{"formula": "O interstitial at the Σ3 (112)[1-10] symmetric tilt grain boundary of CsCl-type NiAl", "case": "2.49 solute atoms per nm²", "xc": "PBEsol + Landauer transport", "remark": "the same calculation in r2SCAN missed its lab check on pure metals' clean boundaries", "solute-induced increase in specific grain boundary resistance [fΩ m²]": 0.248, "area-specific resistance [fΩ m²]": 0.528, "mean electron reflection probability [%]": 35.7, "Landauer conductance divided by cross-sectional area [×10¹⁵ S/m²]": 0.6754}
{"formula": "CsCl-type RuAl Σ75 (3 -4 0)/(2 -11 10) asymmetric grain boundary (θ = 52.2°) with F solute atoms", "case": "lowest arrangement found, 3.0 solute atoms per nm²", "xc": "r²SCAN + Landauer transport", "remark": "this method missed its lab check on pure metals' clean boundaries; the solute changed the boundary's structure; without spin, though a magnetic state lies lower", "solute-induced increase in specific grain boundary resistance [fΩ m²]": 0.72, "area-specific resistance [fΩ m²]": 2.06, "electron reflection coefficient R (mean), (3 -4 0) side incidence [%]": 73.6, "electron reflection coefficient R (mean), (2 -11 10) side incidence [%]": 73.7, "Landauer conductance divided by cross-sectional area [×10¹⁵ S/m²]": 0.3579}
{"formula": "zinc impurity at the Σ5 (210)[001] symmetric tilt boundary in fcc rhodium", "case": "substituting for Rh, 3.1 solute atoms per nm²", "xc": "r²SCAN + Landauer transport", "remark": "this method missed its lab check on pure metals' clean boundaries; may not be converged", "solute-induced increase in specific grain boundary resistance [fΩ m²]": 0.198, "area-specific resistance [fΩ m²]": 0.507, "mean electron reflection probability [%]": 54.4, "Landauer conductance divided by cross-sectional area [×10¹⁵ S/m²]": 1.073}
{"formula": "S substituting for Al at the Σ11 (113)[1-10] symmetric tilt grain boundary in L12 Al3Sc", "case": "1.81 solute atoms per nm²", "xc": "PBEsol + Landauer transport", "remark": "the same calculation in r2SCAN missed its lab check on pure metals' clean boundaries; may not be converged", "solute-induced increase in specific grain boundary resistance [fΩ m²]": 0.020, "area-specific resistance [fΩ m²]": 1.74, "mean electron reflection probability [%]": 50.0, "Landauer conductance divided by cross-sectional area [×10¹⁵ S/m²]": 0.2876}
{"formula": "interstitial C at the asymmetric 52.2° grain boundary (3 -4 0)/(2 -11 10) (Σ75) in bcc Mo", "case": "site ranked 102 of 140 from the most stable by a learned potential, 0.67 solute atoms per nm²", "xc": "PBEsol + Landauer transport", "remark": "the same calculation in r2SCAN missed its lab check on pure metals' clean boundaries", "solute-induced increase in specific grain boundary resistance [fΩ m²]": 0.057, "area-specific resistance [fΩ m²]": 0.963, "electron reflection coefficient R (mean), (3 -4 0) side incidence [%]": 54.3, "electron reflection coefficient R (mean), (2 -11 10) side incidence [%]": 53.6, "Landauer conductance divided by cross-sectional area [×10¹⁵ S/m²]": 0.5600}
{"formula": "Mn at the (11-22)[1-100] symmetric tilt grain boundary in hcp Ru", "case": "substituting for Ru, 4.23 solute atoms per nm²", "xc": "PBEsol + Landauer transport", "remark": "the same calculation in r2SCAN missed its lab check on pure metals' clean boundaries; the functionals differ widely on the added resistance; what a magnetic solute adds depends strongly on the functional; may not be converged", "solute-induced increase in specific grain boundary resistance [fΩ m²]": 0.114, "area-specific resistance [fΩ m²]": 0.507, "mean electron reflection probability [%]": 45.9, "Landauer conductance divided by cross-sectional area [×10¹⁵ S/m²]": 0.9043}
{"formula": "O at the Σ7 (111) twist grain boundary in fcc Cu", "case": "interstitial, 2.58 solute atoms per nm²", "xc": "PBEsol + Landauer transport", "remark": "the same calculation in r2SCAN missed its lab check on pure metals' clean boundaries; the solute changed the boundary's structure; may not be converged", "solute-induced increase in specific grain boundary resistance [fΩ m²]": 0.306, "area-specific resistance [fΩ m²]": 0.412, "mean electron reflection probability [%]": 31.5, "Landauer conductance divided by cross-sectional area [×10¹⁵ S/m²]": 0.7637}
{"formula": "Al substituting for Co at the Σ3 (112)[1-10] symmetric tilt grain boundary in fluorite CoSi2", "case": "2.89 solute atoms per nm²", "xc": "r²SCAN + Landauer transport", "remark": "this method missed its lab check on pure metals' clean boundaries; the solute changed the boundary's structure; may not be converged", "solute-induced increase in specific grain boundary resistance [fΩ m²]": -0.18, "area-specific resistance [fΩ m²]": 1.53, "mean electron reflection probability [%]": 55.4, "Landauer conductance divided by cross-sectional area [×10¹⁵ S/m²]": 0.3618}
{"formula": "Al substituting for Ir at the asymmetric 52.2° grain boundary (3 -4 0)/(2 -11 10) (Σ75) in CsCl-type IrAl", "case": "lowest arrangement found, 5.95 antisite atoms per nm²", "xc": "LAK + Landauer transport", "remark": "the same calculation in r2SCAN missed its lab check on pure metals' clean boundaries; includes any change in the boundary's own structure; a lower structure may exist; may not be converged", "solute-induced increase in specific grain boundary resistance [fΩ m²]": 6.26}
{"formula": "fcc Ir bicrystal with an asymmetric 52.2° Σ75 boundary (3 -4 0)∥(2 -11 10) and interstitial C at the boundary", "case": "site ranked 3 of 160 from the most stable by a learned potential, 0.9 solute atoms per nm²", "xc": "r²SCAN + Landauer transport", "remark": "this method missed its lab check on pure metals' clean boundaries", "solute-induced increase in specific grain boundary resistance [fΩ m²]": 0.002, "area-specific resistance [fΩ m²]": 0.589, "electron reflection coefficient R (mean), (3 -4 0) side incidence [%]": 54.7, "electron reflection coefficient R (mean), (2 -11 10) side incidence [%]": 54.0, "Landauer conductance divided by cross-sectional area [×10¹⁵ S/m²]": 0.9236}
{"formula": "Mg replacing Ti at the (011) twin boundary of C54-type TiSi2", "case": "3.53 solute atoms per nm², with a the shortest axis and c the longest", "xc": "PBEsol + Landauer transport", "remark": "the same calculation in r2SCAN missed its lab check on pure metals' clean boundaries; may not be converged", "solute-induced increase in specific grain boundary resistance [fΩ m²]": 1.54, "area-specific resistance [fΩ m²]": 2.32, "mean electron reflection probability [%]": 58.7, "Landauer conductance divided by cross-sectional area [×10¹⁵ S/m²]": 0.2526}
{"formula": "MnP-type NiSi (101) twin boundary with P in place of Ni", "case": "0.99 solute atoms per nm²", "xc": "r²SCAN + Landauer transport", "remark": "this method missed its lab check on pure metals' clean boundaries; a lower structure may exist; may not be converged", "solute-induced increase in specific grain boundary resistance [fΩ m²]": -0.050, "area-specific resistance [fΩ m²]": 1.63, "mean electron reflection probability [%]": 50.4, "Landauer conductance divided by cross-sectional area [×10¹⁵ S/m²]": 0.3095}